{"compound": "monoclinic Sr₃CuAu", "space_group": "C2/m", "method": "DFT-r2SCAN", "shortest Cu–Cu distance [angstrom]": 2.47, "nearest-neighbour Sr–Cu distance [angstrom]": 2.97, "nearest-neighbour Sr–Au distance [angstrom]": 3.21}